Formula  Space group  Theory  Result
Na3NpSb2Te6  C2/m  r2SCAN+rVV10  Bader partial charge averaged over Na sites 0.85 e; Bader partial charge averaged over Np sites 1.66 e; Bader partial charge averaged over Sb sites 0.73 e; Bader partial charge averaged over Te sites -0.95 e
Ce₂P₄Rh₃Ru  P-4m2  DFT (r2SCAN)  Bader partial charge averaged over Ce sites 1.58 e; Bader partial charge averaged over Ru sites -0.18 e; Bader partial charge averaged over Rh sites -0.43 e; Bader partial charge averaged over P sites -0.42 e
C₂₀H₁₆  P-1  r2SCAN+rVV10  Bader partial charge averaged over C sites -0.03 e; Bader partial charge averaged over H sites 0.04 e
IrLa₄Sb  P2₁/m  DFT (r2SCAN)  Bader partial charge averaged over La sites 1.04 e; Bader partial charge averaged over Ir sites -2.34 e; Bader partial charge averaged over Sb sites -1.81 e